Computed values

According to Boltzmann equation in the hybrid HSE06, rock-salt CaO in Fm-3m (temperature: 600) has a directionally averaged HSE06 κL at 600 K of 11.25 W/m-K, a lattice thermal conductivity along the least conductive direction at 600 K (BTE, HSE06) of 11.25 W/m-K, an anisotropy factor κ_lat(max)/κ_lat(min) at T = 600 K from the BTE with the HSE06 hybrid functional of 1.00, a mean relative phonon linewidth at 600 K (BTE, HSE06) of 4.30 % and a coherence fraction κC/κL at 600 K (HSE06, BTE) of 2.16 %.